{"compound": "Ni5Zn", "space_group": "Cmmm", "method": "r2SCAN", "average QTAIM charge of Ni [e]": -0.06, "average QTAIM charge of Zn [e]": 0.31}
{"compound": "tetragonal V5MoAl2", "space_group": "I4/mmm, #139", "method": "r2SCAN", "average QTAIM charge of V [e]": 0.30, "average QTAIM charge of Mo [e]": -1.05, "average QTAIM charge of Al [e]": -0.22}
{"compound": "Sr24Ta8O43", "space_group": "P1", "method": "r2SCAN", "average QTAIM charge of Sr [e]": 1.58, "average QTAIM charge of Ta [e]": 2.79, "average QTAIM charge of O [e]": -1.40}
{"compound": "orthorhombic Fe2CoNi3", "space_group": "Cmmm, #65", "method": "r2SCAN", "average QTAIM charge of Fe [e]": 0.39, "average QTAIM charge of Co [e]": 0.03, "average QTAIM charge of Ni [e]": -0.27}
{"compound": "orthorhombic Pd6PtCu5", "space_group": "Cmmm, #65", "method": "r2SCAN", "average QTAIM charge of Pd [e]": -0.17, "average QTAIM charge of Pt [e]": -0.33, "average QTAIM charge of Cu [e]": 0.28}
{"compound": "tetragonal LaCuGa3", "space_group": "I4mm, #107", "method": "r2SCAN", "average QTAIM charge of La [e]": 1.47, "average QTAIM charge of Cu [e]": -0.58, "average QTAIM charge of Ga [e]": -0.30}
{"compound": "rhombohedral Li2CrO4", "space_group": "R-3, #148", "method": "r2SCAN", "average QTAIM charge of Li [e]": 0.91, "average QTAIM charge of Cr [e]": 2.22, "average QTAIM charge of O [e]": -1.01}
{"compound": "monoclinic Re2O3Cl7", "space_group": "P21/c, #14", "method": "r²SCAN+rVV10", "average QTAIM charge of Re [e]": 2.49, "average QTAIM charge of O [e]": -0.71, "average QTAIM charge of Cl [e]": -0.41}
{"compound": "tetragonal Zr3Cu4Sn6", "space_group": "I4/mmm, #139", "method": "r2SCAN", "average QTAIM charge of Zr [e]": 1.36, "average QTAIM charge of Cu [e]": -0.27, "average QTAIM charge of Sn [e]": -0.50}
{"compound": "monoclinic Rb2Ra2O3", "space_group": "C2/m, #12", "method": "r²SCAN+rVV10", "average QTAIM charge of Rb [e]": 0.76, "average QTAIM charge of Ra [e]": 1.46, "average QTAIM charge of O [e]": -1.48}
{"compound": "tetragonal Y2Cr2O7", "space_group": "I41/a, #88", "method": "r²SCAN+U", "average QTAIM charge of Y [e]": 2.25, "average QTAIM charge of Cr [e]": 2.12, "average QTAIM charge of O [e]": -1.25}
{"compound": "tetragonal Y2MgFeC", "space_group": "P4/mmm, #123", "method": "r2SCAN", "average QTAIM charge of Y [e]": 1.42, "average QTAIM charge of Mg [e]": -0.50, "average QTAIM charge of Fe [e]": -0.46, "average QTAIM charge of C [e]": -1.88}
{"compound": "Ra2ScO3F", "space_group": "I4mm", "method": "r2SCAN", "average QTAIM charge of Ra [e]": 1.60, "average QTAIM charge of Sc [e]": 2.03, "average QTAIM charge of O [e]": -1.45, "average QTAIM charge of F [e]": -0.89}
{"compound": "rhombohedral Rb3Sm3US8", "space_group": "R-3m, #166", "method": "r²SCAN+rVV10", "average QTAIM charge of Rb [e]": 0.82, "average QTAIM charge of Sm [e]": 1.96, "average QTAIM charge of U [e]": 2.13, "average QTAIM charge of S [e]": -1.31}
{"compound": "hexagonal Li10N3I", "space_group": "P-6m2, #187", "method": "r2SCAN", "average QTAIM charge of Li [e]": 0.86, "average QTAIM charge of N [e]": -2.51, "average QTAIM charge of I [e]": -1.04}
{"compound": "monoclinic Pd2Se", "space_group": "C2/c, #15", "method": "r2SCAN", "average QTAIM charge of Pd [e]": 0.07, "average QTAIM charge of Se [e]": -0.14}
{"compound": "CaYbGe2N4", "space_group": "I-4", "method": "r2SCAN", "average QTAIM charge of Ca [e]": 1.47, "average QTAIM charge of Yb [e]": 1.52, "average QTAIM charge of Ge [e]": 1.99, "average QTAIM charge of N [e]": -1.74}
{"compound": "cubic AgSbF6", "space_group": "Fm-3m, #225", "method": "r2SCAN", "average QTAIM charge of Ag [e]": 0.92, "average QTAIM charge of Sb [e]": 3.39, "average QTAIM charge of F [e]": -0.72}
{"compound": "tetragonal Y2CuAuAl6", "space_group": "P4mm, #99", "method": "r2SCAN", "average QTAIM charge of Y [e]": 1.64, "average QTAIM charge of Cu [e]": -2.60, "average QTAIM charge of Au [e]": -3.27, "average QTAIM charge of Al [e]": 0.43}
{"compound": "orthorhombic Ba(H2PO4)2", "space_group": "Pccn, #56", "method": "r2SCAN", "average QTAIM charge of Ba [e]": 1.73, "average QTAIM charge of H [e]": 0.67, "average QTAIM charge of P [e]": 3.87, "average QTAIM charge of O [e]": -1.52}
{"compound": "DyCrO3", "space_group": "Pnma", "method": "r²SCAN+U", "average QTAIM charge of Dy [e]": 2.19, "average QTAIM charge of Cr [e]": 1.85, "average QTAIM charge of O [e]": -1.35}
{"compound": "orthorhombic PbIn2Te2Se2", "space_group": "Cccm, #66", "method": "r²SCAN+rVV10", "average QTAIM charge of Pb [e]": 0.96, "average QTAIM charge of In [e]": 0.98, "average QTAIM charge of Te [e]": -0.62, "average QTAIM charge of Se [e]": -0.84}
{"compound": "C18H16BrNO2", "space_group": "P-1", "method": "r²SCAN+rVV10", "average QTAIM charge of C [e]": 0.08, "average QTAIM charge of H [e]": 0.15, "average QTAIM charge of O [e]": -1.28, "average QTAIM charge of N [e]": -1.21, "average QTAIM charge of Br [e]": -0.10}
{"compound": "monoclinic CsKAgF6", "space_group": "C2, #5", "method": "r2SCAN", "average QTAIM charge of Cs [e]": 0.96, "average QTAIM charge of K [e]": 0.91, "average QTAIM charge of Ag [e]": 1.79, "average QTAIM charge of F [e]": -0.61}